Calculated properties

1. La4Mn7CoGe4 in R3m: PET-OMat-S (machine-learned potential) cell volume per atom 19.4 A^3/atom